DFT results

AgUS3 [R-3] by r²SCAN → incompressibility 58 GPa
ScZr2 [P6_3/mmc] by r²SCAN → incompressibility 76 GPa
LaY3O6 [Ia-3] by r²SCAN → incompressibility 143 GPa
CuScS2 [P3m1] by r²SCAN → incompressibility 91 GPa
MgSc5O8 [F-43m] by r²SCAN → incompressibility 163 GPa
FeCoPt2 [P4/mmm] by r²SCAN → incompressibility 223 GPa
LiCuO2 [P2_1/c] by r2SCAN+U → incompressibility 98 GPa
Mg2Si [Fm-3m] by r²SCAN → incompressibility 58 GPa [measured: bulk modulus = 55 GPa]
hcp Re [P6_3/mmc] by r²SCAN → incompressibility 388 GPa [measured: bulk modulus = 365 GPa (hcp)]
CsCuO [Cmcm] by r2SCAN+U → incompressibility 24 GPa
NaCaTmS3 [Imm2] by r2SCAN+rVV10 → incompressibility 63 GPa
Ca5In2P6 [Pbam] by r²SCAN → incompressibility 58 GPa
RbAg2Au3 [P6/mmm] by r²SCAN → incompressibility 77 GPa
pyrochlore TlTaO3 by r²SCAN → incompressibility 149 GPa
Ge2Te3 [R-3m] by r2SCAN+rVV10 → incompressibility 34 GPa
Sc2CuGa8 [P4/mmm] by r²SCAN → incompressibility 85 GPa
CuNbO3 [C2/m] by r2SCAN+U → incompressibility 54 GPa
HfTi3N5 [C2/m] by r²SCAN → incompressibility 254 GPa
Sc3As2Se [Immm] by r²SCAN → incompressibility 90 GPa
BaZn2O3 [Immm] by r²SCAN → incompressibility 128 GPa
RaSiO3 [Pnma] by r²SCAN → incompressibility 54 GPa
TaMo2 [I4/mmm] by r²SCAN → incompressibility 254 GPa
YRuBe2B2 [Pbam] by r²SCAN → incompressibility 170 GPa
Na2FeO4 [Cmcm] by r2SCAN+U → incompressibility 45 GPa
quaternary Heusler VMnCoAl by r²SCAN → incompressibility 229 GPa
SrHfV2O8 [P-1] by r2SCAN+U → incompressibility 103 GPa
hexagonal YGaO3 [P63cm] by r²SCAN → incompressibility 174 GPa
ordered Ga0.5Al0.5Bi [I-42d] by r2SCAN+rVV10 → incompressibility 45 GPa
FeIr5 [Cmmm] by r²SCAN → incompressibility 326 GPa
Dy2ZnTiO6 [Pm] by r²SCAN → incompressibility 135 GPa
CuSi2O5 [Pnnm] by r²SCAN → incompressibility 31 GPa
Cs2ZrBi2 [Ibam] by r²SCAN → incompressibility 14 GPa